Calculated properties

Task: estimate the WC result for orthorhombic CrAl2Ga2 (#69) (remark: doubtful: it includes the strain energy of another functional's geometry).
Answer: CrGa4–CrAl4 mixing energy (Im-3m endmembers as reference) -11.57 meV atom⁻¹

Q: What does r2SCAN meta-GGA give for tetragonal Mg3Y2La (#123) (lattice parameters set to Mg3Y2Sc values) (remark: without LO-TO splitting)?
A: The maximum zone-center phonon frequency (no LO-TO splitting) is 250 1/cm.

Q: What does r2SCAN meta-GGA give for rhombohedral Mg7S2Se3Te2 (#160) (-1% biaxial strain parallel to (0001))?
A: The volume per atom is 26.8 A^3/atom.

Q: What does DFT-LDA give for cubic VW (#221)?
A: The mean density of states in a window of roughly ±0.2 eV centred on E_F is 0.742 states/eV per atom, the mean Fermi velocity ⟨v_F⟩ is 6.267 10⁵ m/s and the total energy with respect to the Cmmm structure is -15.09 meV atom⁻¹.

Q: What does r2SCAN+rVV10 give for tetragonal NiHfN2 (#141) (remark: not the ground state; doubtful)?
A: The volume per atom is 10.2 A^3/atom.

Task: estimate the MS2 result for Mg3HgSe4 (Pm-3m) (remark: doubtful: it includes the strain energy of another functional's geometry).
Answer: heat of formation -1.01 eV per atom

Q: What does WC give for hexagonal CuSnBi (#186) (at p = 4 GPa)?
A: The calculated energy band gap is 0.00 eV.

Q: What does DFT (PBEsol) give for orthorhombic Ti2TaAl3 (#47)?
A: The wavenumber of the lowest-lying optical phonon at the Brillouin zone centre (negative if imaginary) is 71.90 1/cm, the electron-phonon coupling parameter is 0.438 and the electron mean free path λ (300 K) is 6.212 nm.

Q: What does SevenNet-0 (machine-learned potential) give for trigonal MgP2O6 (#162) (lattice parameters set to MgAs2O6 values)?
A: The wavenumber of the lowest-lying optical phonon at the Brillouin zone centre (negative if imaginary) is 162.5 1/cm.

Task: estimate the DFT (PBEsol) result for hexagonal BaPtCu4 (#187).
Answer: heat of formation -0.15 eV per atom

Task: estimate the HSE06 hybrid DFT result for rhombohedral Hg2IrCu3 (#166).
Answer: mean density of states in a window of roughly ±0.4 eV centred on E_F 0.282 states/eV per atom and maximum zone-centre phonon frequency ω_max of the modelled cell 295.1 1/cm

Task: estimate the DFT (PBEsol) result for tetragonal KBa2SbO (#123) (remark: doubtful: the gap is so narrow that the bands may be inverted).
Answer: hole effective mass (harmonic mean over directions) 0.082 mₑ